Within r2SCAN ΔSCF on r2SCAN+rVV10 geometries, a surface Ta atom (bonded to 5 N, and to Pt of the adsorbate; 0.5 Å below the adsorbate-free surface's top heavy atom) beside intact adsorbed Pt(MeCp)Me3 on uncovered, distorted (100) face of TaN in its cubic phase (coverage 0.65 per nm²) (remark: its lab check passed, but had no case like this; the thin slab distorts; the surface is metastable, as it has a lower form; partly dissociated, with a bond stretched by over 18%; the slab is probably too thin, so it may be 0.4 eV off) is found to have a core-level Ta 4f7/2 binding-energy shift (relative to the substrate's own line) of 0.08 eV, an initial-state part of the Ta 4f7/2 shift (relative to the substrate's own line) of 0.05 eV and a final-state (screening) part of the Ta 4f7/2 shift (relative to the substrate's own line) of 0.03 eV.